DFT results

Within r²SCAN+rVV10, RbInP2Se7 (C2) is found to have a DOS effective mass md* of the conduction band of 1.6 m₀, a conduction-band effective DOS at room temperature of 5e+19 per cm³, an energy separation to the next conduction band of 0.34 eV, a hole effective mass of 0.75 m₀, a density of states effective mass of holes of 1.5 m₀ and a valence band effective density of states Nv at room temperature of 4.5e+19 per cm³.
Ti2VGa (Ama2) was studied in DFT (r2SCAN), where its net magnetic moment μ equals 0.00 μB/atom.
Y2Co2Ag (P4/mbm) was studied in DFT (r2SCAN), where its average Y Bader charge equals 1.57 e, its average Co Bader charge equals -1.09 e and its average Ag Bader charge equals -0.95 e.
Sr2HoSbO6 (P21/c) was studied in DFT (r2SCAN), where its O 2p PDOS per atom integrated over occupied states equals 5.1 and its oxygen 2p band centre (filled states only, valence band top at zero) equals -1.50 eV.